DFT results

Compound; Symmetry; Functional; Direct optical absorption onset E_onset at 1 μm⁻¹ [eV]; Calculated absorption onset energy minus bandgap [eV]; Direct optical absorption onset E_onset at 10 μm⁻¹ [eV]; Direct optical absorption coefficient α at λ = 589 nm [per μm]; Ideal solar cell efficiency η (thickness L = 0.5 μm, direct absorption) [%]
monoclinic NiCoP2S6; C2; r2SCAN+rVV10 shifted to the HSE06 gap; 2.94; 0.07; 3.50; 0.00; 5.2
tetragonal Ba3PbCl8; I4/mmm; r2SCAN shifted to the HSE06 gap + spin-orbit coupling; 4.88; 0.24; 4.88; 0.00; 0.0